crystal	symmetry	functional	remark	magnetization M [μB per atom]
HfNiSi	#62	r2SCAN	-	0.00
TiNi<sub>4</sub>PtAl<sub>2</sub>	#139	r2SCAN	-	0.00
Y<sub>3</sub>Ga<sub>8</sub>	#71	r2SCAN	-	0.00
Sc<sub>6</sub>Mg<sub>2</sub>O	#225	PBEsol	-	0.00
Er<sub>2</sub>Ta<sub>3</sub>Ir<sub>15</sub>	#123	r2SCAN	4f moments left out	0.00
Zr<sub>2</sub>Ta<sub>2</sub>GaB<sub>6</sub>	#166	r2SCAN	-	0.00
D019 Ni<sub>3</sub>In	-	r2SCAN	-	0.00
PrIr4Ga	P6/mmm	r2SCAN	4f moments left out	0.00
TiNb<sub>2</sub>V<sub>9</sub>B<sub>8</sub>C<sub>4</sub>	#65	r2SCAN	-	0.00
Bi<sub>2</sub>Mg<sub>4</sub>O<sub>9</sub>	#165	r2SCAN	-	0.00
LaMg<sub>2</sub>Si<sub>2</sub>	#123	r2SCAN	-	0.00
Re20Zn3Al7	Cmmm	r2SCAN	-	0.00